We ran r²SCAN on the Σ13 (320)[001] symmetric tilt grain boundary in bcc Fe (remark: not checked against measurements; r2SCAN probably overstates its magnetism; may depend on the cell's size) and found that its work of separation (W_sep) is 3.92 J m-2. We ran GGA-PBEsol on the Σ11 (113)[1-10] symmetric tilt grain boundary in rock-salt TaC (remark: not checked against measurements) and found that its work of separation (W_sep) is 4.71 J m-2. We ran GGA-PBEsol on the Σ5 (310)[001] symmetric tilt grain boundary in CsCl-type RhAl (remark: not checked against measurements) and found that its work of separation (W_sep) is 3.72 J m-2. When the Σ17 (223)[1-10] symmetric tilt grain boundary in rock-salt ZrN is calculated with GGA-PBEsol (remark: not checked against measurements; the cut leaves faces that lie above the crystal's plain ones), the work of separation (W_sep) is 3.78 J m-2. When the Σ11 (332)[1-10] symmetric tilt grain boundary in CsCl-type RuAl is calculated with r²SCAN (remark: not checked against measurements), the work of separation (W_sep) is 4.39 J m-2. When the Σ43 (556)[1-10] symmetric tilt grain boundary in bcc Nb is calculated with RPBE (remark: not checked against measurements; a lower structure may exist), the work of separation (W_sep) is 3.20 J m-2. When the MoSi2–C–MoSi2 sandwich with C11b-structure (110) leads and 11.3 interlayer atoms per nm² (stack given from the bottom upwards, close-packed rows aligned) is calculated with GGA-PBEsol (remark: the same calculation in r2SCAN missed its lab check; an idealized interface; the parted faces rebuild; a lower structure may exist), the lowest work of separation over all cuts is 3.19 J m-2. When the Σ25 (710)[001] symmetric tilt grain boundary in rock-salt TiN is calculated with r²SCAN (remark: not checked against measurements), the work of separation (W_sep) is 1.42 J m-2.